Computed values

Al2B5 [C2/m, no. 12] by r2SCAN → shear modulus 123 GPa, Young's modulus 303 GPa
Ba2Re2O9 [P4/nmm, no. 129] by PBEsol → shear modulus 15 GPa, Young's modulus 38 GPa
Tc3O8 [Pmma, no. 51] by r2SCAN → shear modulus 110 GPa, Young's modulus 282 GPa
Na14Cu7Ti5Sn2O28 [P-1, no. 2] by r2SCAN+U → shear modulus 66 GPa, Young's modulus 166 GPa